Relaxed structures from a DFT study of Pt on In's site in InAl3P4 (P-43m)

They can include metastable forms and reference structures, such as a clean host or a free molecule. Learned potentials proposed many of the starting structures, and made any amorphous part.

A periodic cell (Al18In5P24Pt, charge +1), relaxed in DD-RSH-CAM with forces of up to 0.10 eV/Å left:
48
Lattice="-5.5794 -5.5794 5.5794 -5.5794 5.5794 5.5794 -5.5794 0 -11.1589" pbc="T T T"
P -7.039 1.471 -7.039
Al -8.351 -2.819 -5.661
In -5.572 -0.002 -5.573
Al -8.32 2.836 -5.567
P -9.764 -4.316 -4.365
P -7.071 -1.483 -4.158
P -9.683 1.494 -4.154
P -12.589 -1.461 -4.136
Al -11.167 -2.889 -2.892
Al -11.118 2.917 -2.898
Al -8.373 0 -2.812
Al -13.859 0.061 -2.839
Al -5.553 2.774 -2.772
Al -2.802 -0.05 -2.727
P -12.538 1.534 -1.552
P -7.072 -4.144 -1.498
P -9.694 -1.535 -1.538
P -9.684 4.146 -1.471
P -4.202 -1.458 -1.447
P -15.191 -1.239 -1.369
P -7.036 1.441 -1.447
In -11.116 0.003 -0.086
Al -8.369 -2.812 -0.002
Al -8.366 2.789 -0.001
In -5.614 -0.001 0.076
P -12.534 -1.45 1.437
P -1.527 -1.226 1.371
P -9.698 1.443 1.445
P -9.666 -4.144 1.495
P -7.042 -1.532 1.532
P -4.206 1.535 1.548
P -7.047 4.151 1.466
Al -13.935 -0.051 2.722
Al -8.364 0.001 2.808
Al -2.873 0.066 2.831
Al -11.189 2.772 2.763
Al -5.569 -2.886 2.883
Al -5.615 2.922 2.896
P -9.67 -1.482 4.148
P -4.14 -1.465 4.126
P -7.052 1.497 4.147
P -6.995 -4.295 4.36
In -11.156 0.003 5.566
In -5.575 0.025 5.572
Al -8.404 2.847 5.562
Pt -5.584 5.435 5.557
Al -8.396 -2.809 5.66
P -9.689 1.477 7.036

A periodic cell (Al18In5P24Pt, net moment 3 μB), relaxed in DD-RSH-CAM:
48
Lattice="-5.5794 -5.5794 5.5794 -5.5794 5.5794 5.5794 -5.5794 0 -11.1589" pbc="T T T"
Al -8.338 0.017 -8.398
P -7.054 1.477 -7.026
Al -8.398 -2.814 -5.602
In -5.588 0.003 -5.575
Al -8.398 2.827 -5.572
P -9.793 -4.203 -4.216
P -7.058 -1.477 -4.136
P -9.699 1.457 -4.126
Al -11.178 -2.816 -2.822
Al -8.368 -0.006 -2.794
Al -2.756 -0.003 -2.76
Al -11.147 2.826 -2.825
P -7.053 -4.133 -1.478
P -9.702 -1.485 -1.483
P -4.126 -1.455 -1.463
P -7.032 1.45 -1.454
P -12.609 1.481 -1.485
P -9.702 4.131 -1.457
Al -8.367 -2.799 -0.002
In -11.158 -0.003 -0.031
In -5.573 -0.002 0.021
Al -8.367 2.792 -0.003
P -1.37 -1.363 1.367
P -9.703 1.45 1.45
P -9.683 -4.133 1.472
P -12.607 -1.452 1.454
P -7.03 -1.482 1.475
P -4.127 1.483 1.48
P -7.033 4.133 1.45
Al -11.151 -2.794 2.79
Al -5.559 -2.815 2.815
Al -13.978 -0.004 2.753
Al -8.367 -0.007 2.788
Al -11.166 2.786 2.782
Al -5.59 2.827 2.82
P -9.676 -1.48 4.127
P -4.102 -1.445 4.1
P -7.038 1.458 4.12
P -6.943 -4.203 4.21
Pt -5.58 -5.574 5.578
Al -8.336 -2.814 5.596
In -11.145 0.002 5.564
In -5.577 -0.005 5.574
Al -8.339 2.825 5.568
P -9.684 1.476 7.022
P -7.053 -1.441 7.053
Al -8.398 0.018 8.391
P -9.79 -1.36 9.79

A periodic cell (Al18In5P24Pt, charge -1, net moment 2 μB), relaxed in DD-RSH-CAM:
48
Lattice="-5.5794 -5.5794 5.5794 -5.5794 5.5794 5.5794 -5.5794 0 -11.1589" pbc="T T T"
P -7.046 1.474 -7.03
Al -8.418 -2.849 -5.587
In -5.585 0.001 -5.584
Al -8.391 2.854 -5.614
P -9.825 -4.259 -4.272
P -7.066 -1.473 -4.144
P -9.704 1.498 -4.136
Al -11.152 -2.858 -2.86
Al -5.594 -2.784 -2.796
Al -8.382 0.011 -2.81
Al -11.188 2.871 -2.845
Al -2.741 0.019 -2.73
P -7.057 -4.132 -1.479
P -9.706 -1.486 -1.495
P -4.129 -1.454 -1.462
P -12.597 1.486 -1.492
P -7.033 1.452 -1.456
P -9.695 4.133 -1.469
P -15.264 -1.321 -1.447
Al -8.369 -2.788 -0.001
In -11.159 -0.001 -0.037
In -5.572 -0.003 0.028
Al -8.367 2.8 -0.002
P -1.46 -1.305 1.433
P -9.682 -4.134 1.474
P -7.027 -1.485 1.489
P -12.605 -1.45 1.454
P -9.702 1.453 1.452
P -4.139 1.485 1.485
P -7.04 4.135 1.464
Al -13.995 0.018 2.725
Al -11.145 -2.783 2.789
Al -8.354 0.01 2.804
Al -2.813 0.01 2.809
Al -5.55 2.868 2.837
Al -5.586 -2.861 2.856
P -9.673 -1.472 4.137
P -4.135 -1.464 4.132
P -7.035 1.499 4.131
P -6.917 -4.257 4.273
Al -8.321 -2.844 5.582
In -11.151 0.004 5.576
In -5.577 0.012 5.574
Al -8.342 2.859 5.612
Pt -5.571 5.416 5.567
P -7.019 -1.46 7.02
P -9.69 1.476 7.024
Al -8.343 0.01 8.342

A periodic cell (Al18In5P24Pt, charge -2, net moment 1 μB), relaxed in DD-RSH-CAM:
48
Lattice="-5.5794 -5.5794 5.5794 -5.5794 5.5794 5.5794 -5.5794 0 -11.1589" pbc="T T T"
P -6.968 -1.272 -9.755
Al -8.367 -0.022 -8.369
P -9.706 -1.483 -7.018
P -7.069 1.486 -7.032
In -11.149 0.001 -5.577
In -5.607 0.012 -5.598
Al -8.417 2.889 -5.625
Al -8.432 -2.879 -5.542
P -9.755 -4.277 -4.164
P -12.59 -1.48 -4.131
P -7.058 -1.467 -4.136
P -9.702 1.507 -4.13
Al -11.123 -2.873 -2.845
Al -5.581 -2.766 -2.776
Al -13.931 -0.021 -2.781
Al -8.377 0.022 -2.806
Al -2.766 0.036 -2.782
Al -11.202 2.884 -2.844
P -9.701 -1.462 -1.479
P -4.106 -1.442 -1.459
P -12.599 1.485 -1.474
P -7.026 1.464 -1.453
P -9.697 4.13 -1.453
P -7.011 -4.115 -1.428
P -15.325 -1.282 -1.403
Al -8.359 -2.763 0.008
Pt -16.722 0.004 0.003
In -11.157 0.01 -0.017
In -5.558 0.007 0.025
Al -8.361 2.808 0.006
P -9.71 -4.116 1.44
P -7.013 -1.462 1.493
P -12.611 -1.438 1.466
P -9.693 1.466 1.469
P -4.12 1.483 1.483
P -7.023 4.13 1.463
Al -11.142 -2.767 2.786
Al -13.953 0.037 2.792
Al -8.343 0.02 2.819
Al -5.595 -2.879 2.86
Al -5.518 2.88 2.85
P -9.663 -1.47 4.146
P -7.019 1.508 4.14
P -6.966 -4.284 4.183
Al -8.287 -2.877 5.554
In -11.113 0.011 5.606
Al -8.302 2.889 5.637
P -9.652 1.485 7.041

A periodic cell (Al18In5P24Pt, charge -3), relaxed in DD-RSH-CAM:
48
Lattice="-5.5794 -5.5794 5.5794 -5.5794 5.5794 5.5794 -5.5794 0 -11.1589" pbc="T T T"
Al -8.293 -0.055 -8.435
P -7.04 1.466 -7.055
P -9.676 -1.452 -7.043
P -9.8 4.223 -6.933
Pt -11.145 -5.57 -5.581
In -11.149 -0.021 -5.575
In -5.578 0.019 -5.601
Al -8.419 2.846 -5.65
Al -8.441 -2.845 -5.53
P -9.799 -4.209 -4.209
P -12.491 4.23 -4.221
P -12.622 -1.451 -4.106
P -7.035 -1.444 -4.129
P -9.701 1.486 -4.126
Al -11.119 -2.841 -2.857
Al -5.576 -2.759 -2.77
Al -8.375 0.02 -2.798
Al -11.224 2.841 -2.837
Al -14.005 -0.052 -2.714
Al -2.708 0.068 -2.719
P -4.082 -1.452 -1.452
P -9.707 -1.446 -1.457
P -7.023 1.471 -1.453
P -9.695 4.126 -1.474
P -7.035 -4.115 -1.445
P -12.632 1.468 -1.449
Al -8.36 -2.757 0.01
In -11.179 0.01 -0.002
In -5.536 0.012 0.01
Al -8.36 2.822 0.006
P -9.688 -4.119 1.46
P -12.636 -1.449 1.462
P -7.006 -1.441 1.469
P -9.697 1.471 1.465
P -4.086 1.469 1.463
P -7.024 4.126 1.484
Al -14.01 0.068 2.731
Al -11.146 -2.759 2.781
Al -8.345 0.019 2.809
Al -5.498 2.839 2.849
Al -5.598 -2.843 2.866
P -9.686 -1.446 4.139
P -7.021 1.484 4.138
P -6.919 -4.207 4.22
Al -8.279 -2.845 5.541
In -11.143 0.019 5.609
Al -8.297 2.848 5.662
P -9.679 1.466 7.062

A periodic cell (Al18In5P24Pt, charge +1, net moment 2 μB), relaxed in DD-RSH-CAM:
48
Lattice="-5.5794 -5.5794 5.5794 -5.5794 5.5794 5.5794 -5.5794 0 -11.1589" pbc="T T T"
P -7.083 1.503 -7.002
Al -8.397 -2.847 -5.619
In -5.617 -0.002 -5.568
Al -8.4 2.872 -5.545
P -9.772 -4.296 -4.184
P -7.086 -1.502 -4.142
P -9.703 1.476 -4.135
Al -11.19 -2.844 -2.816
Al -8.376 -0.007 -2.805
Al -2.811 -0.045 -2.812
Al -5.565 2.776 -2.78
Al -11.117 2.868 -2.834
P -7.037 -4.133 -1.466
P -9.698 -1.508 -1.503
P -4.159 -1.449 -1.466
P -7.037 1.439 -1.458
P -12.579 1.504 -1.512
P -9.702 4.136 -1.432
Al -8.368 -2.807 -0.002
In -11.135 -0.001 -0.048
In -5.595 -0.003 0.039
Al -8.366 2.775 -0.003
P -1.398 -1.258 1.391
P -7.032 4.141 1.426
P -9.7 -4.134 1.46
P -7.032 -1.508 1.497
P -12.575 -1.444 1.457
P -9.696 1.441 1.454
P -4.157 1.503 1.505
Al -5.547 -2.848 2.813
Al -13.924 -0.045 2.806
Al -8.358 -0.009 2.797
Al -2.819 0.059 2.818
Al -11.173 2.775 2.772
Al -5.618 2.867 2.824
P -9.649 -1.503 4.133
P -4.12 -1.469 4.115
P -7.033 1.476 4.127
P -6.972 -4.301 4.19
Al -8.334 2.871 5.538
Pt -5.576 -5.572 5.578
Al -8.34 -2.846 5.614
In -11.116 -0.001 5.556
In -5.578 0.005 5.574
P -7.036 -1.467 7.037
P -9.654 1.502 6.999
Al -8.336 0.058 8.334
P -9.76 -1.264 9.759

A periodic cell (Al18In5P24Pt, charge -1), relaxed in DD-RSH-CAM:
48
Lattice="-5.5794 -5.5794 5.5794 -5.5794 5.5794 5.5794 -5.5794 0 -11.1589" pbc="T T T"
P -7.006 -1.169 -9.718
P -9.728 -1.516 -6.997
P -7.103 1.515 -7.009
Al -8.426 -2.92 -5.556
In -11.148 0.015 -5.576
In -5.642 0.006 -5.598
Al -8.422 2.943 -5.599
P -12.568 -1.513 -4.153
P -9.723 -4.378 -4.136
P -7.087 -1.492 -4.142
P -9.709 1.533 -4.137
Al -11.132 -2.915 -2.845
Al -5.591 -2.781 -2.785
Al -13.863 0.015 -2.845
Al -8.387 0.021 -2.817
Al -2.825 -0.003 -2.837
Al -11.176 2.935 -2.847
P -9.702 -1.489 -1.505
P -4.142 -1.435 -1.465
P -12.568 1.506 -1.505
P -7.028 1.451 -1.461
P -6.994 -4.116 -1.409
P -15.29 -1.173 -1.435
P -9.691 4.136 -1.426
Al -8.362 -2.77 0.009
Pt -16.726 0.005 0.005
In -11.137 0.009 -0.037
In -5.576 0.01 0.047
Al -8.356 2.787 0.005
P -9.731 -4.12 1.423
P -7.025 4.141 1.438
P -7.014 -1.487 1.515
P -12.579 -1.433 1.472
P -9.688 1.455 1.471
P -4.15 1.506 1.517
Al -11.13 -2.777 2.796
Al -13.894 -0.004 2.849
Al -8.332 0.021 2.827
Al -5.587 -2.917 2.855
Al -2.854 0.015 2.855
Al -5.544 2.933 2.857
P -7.013 1.533 4.149
P -6.997 -4.38 4.152
P -9.629 -1.494 4.153
Al -8.291 -2.919 5.567
In -11.078 0.007 5.6
Al -8.3 2.943 5.61
P -9.618 1.512 7.019

A periodic cell (Al18In5P24Pt, net moment 1 μB), relaxed in DD-RSH-CAM:
48
Lattice="-5.5794 -5.5794 5.5794 -5.5794 5.5794 5.5794 -5.5794 0 -11.1589" pbc="T T T"
P -7.08 1.494 -7.003
Al -8.419 -2.884 -5.603
In -5.617 -0.003 -5.57
Al -8.388 2.906 -5.586
P -9.81 -4.343 -4.241
P -12.574 -1.488 -4.16
P -7.096 -1.498 -4.149
P -9.713 1.525 -4.145
Al -11.167 -2.888 -2.847
Al -5.6 -2.795 -2.806
Al -8.39 0.014 -2.821
Al -2.788 -0.019 -2.784
Al -11.163 2.912 -2.838
P -7.039 -4.133 -1.466
P -9.7 -1.506 -1.517
P -4.16 -1.441 -1.47
P -15.246 -1.219 -1.473
P -7.039 1.442 -1.456
P -12.576 1.498 -1.517
P -9.698 4.144 -1.439
In -11.137 -0.002 -0.056
Al -8.368 -2.796 -0.001
In -5.594 -0.005 0.045
Al -8.367 2.786 -0.002
P -7.036 4.149 1.432
P -9.699 -4.133 1.462
P -7.032 -1.504 1.511
P -12.574 -1.435 1.461
P -1.484 -1.206 1.46
P -9.698 1.442 1.453
P -4.163 1.496 1.51
Al -5.57 -2.89 2.843
Al -11.139 -2.794 2.8
Al -13.949 -0.019 2.778
Al -8.346 0.013 2.815
Al -5.574 2.91 2.828
Al -2.873 0.041 2.871
P -9.64 -1.5 4.141
P -7.024 1.525 4.14
P -6.933 -4.344 4.242
P -4.158 -1.491 4.151
Al -8.319 -2.883 5.599
In -11.115 -0.001 5.56
In -5.576 0.028 5.574
Al -8.344 2.907 5.582
Pt -5.574 5.391 5.571
P -9.655 1.494 7
Al -8.281 0.038 8.281
